At the DFT (PBEsol) level, MoNbP4Ta2 (space group Pmm2, orthorhombic) shows a B$_0$ of 216 GPa.